First-principles data

compound  system  functional  Si-O distance (bond to the leaving group) [Å]
first intermediate in the aqueous cleavage of the Si-O bond of Si(OH)2F-OSiH3 (a cluster model of SiO2) by water (helped by acetic acid)  3 further explicit waters, etchant at 1 mol/L, associative path; at this point: adduct  B3LYP-D4/C-PCM  1.651